Calculated properties

[r2SCAN] Pt6Sr2Ge3 (P-62m, hexagonal): imaginary part of the interband dielectric function at 3 eV = 15, imaginary part of the interband dielectric function at 5 eV = 5.1
[r2SCAN] AgIn3 (Pm-3m): imaginary part of the interband dielectric function at 3 eV = 5.9, imaginary part of the interband dielectric function at 5 eV = 2.2
[r2SCAN] LaCuGa2 (Cmmm): imaginary part of the interband dielectric function at 0.5 eV = 40, imaginary part of the interband dielectric function at 0.75 eV = 27, imaginary part of the interband dielectric function at 1 eV = 21, imaginary part of the interband dielectric function at 1.25 eV = 21, imaginary part of the interband dielectric function at 1.5 eV = 20, imaginary part of the interband dielectric function at 2 eV = 15
[r2SCAN] Ni2BaSbAs (P4/nmm, tetragonal): imaginary part of the interband dielectric function at 3 eV = 7.9, imaginary part of the interband dielectric function at 5 eV = 6.6